| formula | space group | theory | formation energy from the elements [eV atom⁻¹] |
|---|---|---|---|
| Ti2CrPd9 intermetallic | P4/mmm | r2SCAN meta-GGA | -0.50 |
| Cu1 K1 Na4 O2 S1 | P4/mmm | r2SCAN meta-GGA | -1.24 |
| lithium bismuth plutonium sulfide Li3Bi2PuS6 | C2/m | r2SCAN meta-GGA | -1.20 |
| CoNiIr intermetallic | C2/m | r2SCAN meta-GGA | 0.04 |
| VOF | P21/c | r2SCAN+U | -2.83 |
| MgCuZn3 | Cmcm | r2SCAN meta-GGA | -0.07 |
| Mg6Ga5Ge | Cmmm | r2SCAN meta-GGA | -0.11 |
| BaScIn intermetallic | P4/nmm | r2SCAN meta-GGA | -0.44 |
| calcium arsenide CaAs | P-62m | r2SCAN+rVV10 | -1.29 |
| cesium calcium protactinium sulfide Cs2CaPaS4 | P2/m | r2SCAN+rVV10 | -1.95 |
| B3 Be2 O7 Rb1 | Pmn2_1 | r2SCAN meta-GGA | -2.69 |
| As1 B2 Ge1 Ta4 | P-6m2 | r2SCAN meta-GGA | -0.65 |
| lead cadmium chloride Pb2CdCl6 | Pnnm | r2SCAN+rVV10 | -1.39 |
| Cl8 Li2 Na1 Sb1 | P-1 | r2SCAN+rVV10 | -1.48 |
| lanthanum nickel platinum silicide La2NiPtSi4 | Amm2 | r2SCAN meta-GGA | -0.88 |
| hafnium germanide HfGe | Cmcm | r2SCAN meta-GGA | -0.67 |
| TiPd8Al2 | C2/m | r2SCAN meta-GGA | -0.65 |
| Y3MgAl8 intermetallic | P3m1 | r2SCAN meta-GGA | -0.42 |
| potassium neptunium hafnium sulfide K4Np3HfS8 | R-3m | r2SCAN+rVV10 | -1.87 |
| Ti3ReRh2 | P4/mmm | r2SCAN meta-GGA | -0.77 |
| CaPd2Ga2 intermetallic | I4/mmm | r2SCAN meta-GGA | -0.76 |
| Pb1 Si1 Te4 Tl2 | I-42m | r2SCAN+rVV10 | -0.30 |
| Sr2PtO3 | Immm | r2SCAN meta-GGA | -2.26 |
| Ca2 F2 Se1 | I4/mmm | r2SCAN meta-GGA | -3.41 |